First-principles data

| formula | symmetry | functional | DOS near EF (about ±0.4 eV) [states/eV per atom] | electron spin polarization in an energy window around EF [%] | largest atomic spin magnetic moment [Bohr magnetons] |
|---|---|---|---|---|---|
| Fe12NbTa3 | Im-3m | OFR2 | 0.968 | -31.96 | 1.114 |